Within r2SCAN, neutral interstitial Na (Na_{i}) in NaNO2 (Imm2) (32-atom cell, chemical potentials of the pure elements) (remark: doubtful) is found to have an energy of formation of -0.19 eV.